a-InGaZnO₄ cooled at a rate of 3 × 10¹² K/s, O atom (neighbours Ga at 1.88 Å (which has 4 O), Ga at 1.90 Å (5 O), In at 2.10 Å (5 O)), defect-free, quenched sample 5
functional: HSE06 ΔSCF on r²SCAN geometries
remark: not checked against measurements; a learned potential made the glass
O 1s XPS binding energy shift vs. the mean over O atoms in the defect-free film: 0.20 eV

low quartz (SiO₂), substitutional silver on the silicon site, charge -1, atom: O with 1 Si at 1.60 Å and 1 Ag at 1.97 Å, 2.0 Å from the defect
functional: HSE06 ΔSCF on r²SCAN geometries
remark: such values missed their lab check
O 1s core-level binding energy shift from the defect-free crystal: -2.88 eV

atomistic model 2 of the all-amorphous SiO₂-on-InGaZnO₄ stack, O atom (bonded to 1 Ga at 1.89 Å, 1 Zn at 2.19 Å and 2 In at 2.22 to 2.25 Å; 6.9 Å into the amorphous InGaZnO4 from the interface) in a stack
functional: HSE06 ΔSCF
remark: atoms' shifts narrowly missed their lab check; one small model of the interface
ΔEB(O 1s) referenced to the average line position inside the a-InGaZnO₄ layer: -0.14 eV

monoclinic HfO₂, nitrogen–nitrogen defect pair (Nᵢ–Nᵢ), charge +2, on the O site with 3 Hf at 2.04 to 2.14 Å, atom: O with 1 N at 1.31 Å and 3 Hf at 2.12 to 2.72 Å, 1.3 Å from the defect
functional: HSE06 ΔSCF on r²SCAN geometries
remark: such values missed their lab check
O 1s binding energy shift with respect to the corresponding site in the pristine bulk: 3.87 eV
O 1s binding energy minus its site-averaged value in the defect-free lattice: 3.61 eV

beta-Ga2O3 in C2/m, Sb on Ga's site, charge +2, on the Ga site with 6 O at 1.94 to 2.07 Å, atom: O with 3 Ga at 1.93 to 2.19 Å and 1 Sb at 2.02 Å, 2.0 Å from the defect
functional: PBEsol ΔSCF on r²SCAN geometries
remark: such values missed their lab check
O 1s binding energy shift with respect to the corresponding site in the pristine bulk: 1.30 eV
O 1s binding energy minus its site-averaged value in the defect-free lattice: 1.41 eV

baddeleyite (ZrO₂), oxygen–oxygen defect pair (Oᵢ–Oᵢ), charge -2, atom: O with 1 O at 1.44 Å and 4 Zr at 2.09 to 2.74 Å, part of the defect
functional: r²SCAN ΔSCF
remark: such values missed their lab check
O 1s binding energy minus its site-averaged value in the defect-free lattice: 1.25 eV
initial-state O 1s binding-energy shift with respect to the O site average in the pristine crystal: 1.19 eV
final-state contribution to the O 1s core-level shift relative to the average over O sites in the perfect crystal: 0.06 eV

clean (111) surface of iridium, O atom (in CHO; bonded to C, and to Ir of the surface) of reacted HCHO (split into CHO (on Ir) and H (on Ir)), coverage 0.98 per nm²
functional: RPBE ΔSCF on r²SCAN+rVV10 geometries
remark: not checked against measurements; other products may be lower
O 1s core-electron binding energy shift (ΔCEBE) relative to O bound to C in an isolated HCHO molecule once the adsorbate-free substrate's work function is added: -3.09 eV

alpha-Al₂O₃ in R3̄c, silicon–carbon defect pair (Si_Al–C_Al), charge +2, atom: O with 1 C at 1.30 Å and 1 Al at 2.02 Å, 1.3 Å from the defect
functional: HSE06 ΔSCF on r²SCAN geometries
remark: such values missed their lab check
O 1s core-level binding energy shift from the defect-free crystal: 3.18 eV

amorphous In-Ga-Zn oxide (In:Ga:Zn = 10:1:1), O atom (of a hydroxyl; neighbours In at 2.10 Å (which has 6 O), In at 2.20 Å (6 O), In at 2.27 Å (6 O); H at 1.037 Å; 1.04 Å from the defect) at interstitial H (charge +1; as a hydroxyl; nearest metals In at 2.5 Å, In at 2.6 Å, In at 2.8 Å, In at 2.9 Å and In at 2.9 Å)
functional: LAK ΔSCF on r²SCAN geometries
remark: a learned potential made the glass; the structure isn't a minimum in HSE06; includes a lasting rearrangement of the glass; without the cell's charged background, about 0.2 eV higher per unit of positive charge
O 1s XPS binding energy shift vs. the mean over O atoms in the defect-free film: 0.88 eV

HfO2/SiO2 on Si0.75Ge0.25(001) strained to Si, O atom (bonded to 2 Si at 1.59 to 1.67 Å with an angle of 138°; 3.4 Å from the defect's centre; 0.8 Å into the amorphous SiO2 from the Si0.75Ge0.25/SiO2 interface at the channel's lower face) at a Si dangling bond (backed by two Ge and one Si) (charge -1; 0.3 Å into the Si0.75Ge0.25 from the Si0.75Ge0.25/SiO2 interface at the channel's lower face) in a stack
functional: r²SCAN ΔSCF on HSE06 geometries
remark: atoms' shifts narrowly missed their lab check; one small model of the interface; the alloy is an ordered stand-in
O 1s core-level shift relative to the mean binding energy inside the defect-free amorphous SiO₂ on the channel's upper face: -1.22 eV

SiO₂ film on the Si(110) substrate, O atom (bonded to 2 Si at 1.62 Å with an angle of 149°; 1.6 Å from the defect's centre; 1.8 Å into the amorphous SiO2 from the interface) at a Si dangling bond (backed by two O and one Si) (charge 0; spin moment 1 μB; 1.4 Å into the amorphous SiO2 from the interface) in a stack
functional: HSE06 ΔSCF
remark: atoms' shifts narrowly missed their lab check; one small model of the interface; the mean of any spin-split line
O 1s binding energy shift with respect to the same atom without the defect: -0.09 eV

amorphous oxide with a metal composition of In:Ga:Zn = 3:1:1, O atom (of a hydroxyl; neighbours Ga at 2.15 Å (which has 5 O), In at 2.16 Å (5 O); H at 0.967 Å; 0.97 Å from the defect) at interstitial H (charge +1; as a hydroxyl; nearest metals Ga at 2.6 Å, In at 2.6 Å, In at 2.6 Å, In at 3.0 Å and Zn at 3.2 Å)
functional: r²SCAN ΔSCF
remark: a learned potential made the glass; without the cell's charged background, about 0.2 eV higher per unit of positive charge
O 1s XPS binding energy shift vs. the mean over O atoms in the defect-free film: 1.97 eV